DFT results

[PBE0-D3(BJ)//ωB97X-D3(BJ)] homogeneous gas-phase protolytic reaction between SiHCl2I and HI producing SiCl2I2 and H2: enthalpy of reaction at 298 K = -60.2 kJ/mol
[PBE0-D3(BJ)//ωB97X-D3(BJ)] homogeneous gas-phase protolytic reaction between WOF4 and CH3CH2OH producing WO(CH3CH2O)F3 and HF (remark: the same calculation in ωB97M-V missed its lab check on transition metals' reaction enthalpies): enthalpy of reaction at 298 K = -3.2 kJ/mol